First-principles data

gaseous NiCl2, name: nickel dichloride; ωB97M-V//ωB97X-D3(BJ); energy change on structural relaxation of the anion after vertical electron attachment -0.07 eV
aqueous-phase ligand substitution step [TiO(H2O)5]²⁺ + HF ⇄ [TiF(OH)(H2O)4]²⁺ + H2O; PBE0-D3(BJ)/SMD//B3LYP-D4 with no outer waters (remark: not checked against measurements, and ωB97M-V/SMD's mean absolute error on binding constants is 8.1 log units); log K_eq at 25 °C 4.3